Simulation summary

crystal	symmetry	functional	remark	excess enthalpy over a mechanical mixture of P-3m1 CsK2I3 and P-3m1 CsNa2I3 [meV atom⁻¹]
Cs2 I6 K3 Na1	Cm	SOGGA	doubtful: it includes the strain energy of another functional's geometry	5.033